Calculated properties

When CoSbTe (#198) is calculated with vdW-DF3-opt1, the average volume per atom is 20.1 Å³ per atom.